Randomly located nitrogen interstitial defects (N_i) in hexagonal cobalt metal (Co) [P63/mmc] (6.2 per 100 lattice sites, begun with parallel moments) was studied in r²SCAN on PBEsol geometries (remark: this functional tends to overestimate metals' moments), where its mean size of an atom's magnetic moment equals 1.63 μB and its largest size of an atom's magnetic moment equals 1.95 μB.
Antisite disorder in Os2Al3 [I4/mmm] (long-range order parameter 0.75, where 1 is ordered and 0 random, begun with parallel moments) was studied in PBEsol, where its mean size of an atom's magnetic moment equals 0.01 μB and its largest size of an atom's magnetic moment equals 1.00 μB.
Within LDA on PBEsol geometries, amorphous Co80Si20 (melt-quenched, begun with parallel moments) (remark: a learned potential made the glass) is found to have a mean size of an atom's magnetic moment of 0.83 μB and a largest size of an atom's magnetic moment of 1.68 μB.
Within LDA on PBEsol geometries, Co randomly substituted for Si in cubic cobalt monosilicide (CoSi) [P213] (6.2 per 100 lattice sites, or 12% of the Si sites, begun with parallel moments) is found to have a mean size of an atom's magnetic moment of 0.14 μB and a largest size of an atom's magnetic moment of 1.47 μB.
Within PBEsol, the amorphous phase of Co65Al35 (melt-quenched, begun with parallel moments) (remark: one sample is partly crystalline; a learned potential made the glass) is found to have a mean size of an atom's magnetic moment of 0.63 μB and a largest size of an atom's magnetic moment of 1.52 μB.